| crystal | case | theory | remark | relative energy (references: bulk monoclinic P21/c and free H2O, 0 K) [meV per cation] | bulk energy difference ΔE, parent phase minus monoclinic (P21/c) phase [meV per cation] |
|---|---|---|---|---|---|
| freestanding (100)-oriented antipolar Pbca Hf0.5Zr0.5O2 thin film with a thickness of 6 cation layers | indexed with a = 10.0 Å, b = 5.2 Å, c = 5.1 Å, alternating Hf/Zr layers, coverage of 3 H2O per 27 Å² surface cell on each side | HSE06 on r2SCAN+rVV10 geometries | not checked against measurements | -28.2 | 55.4 |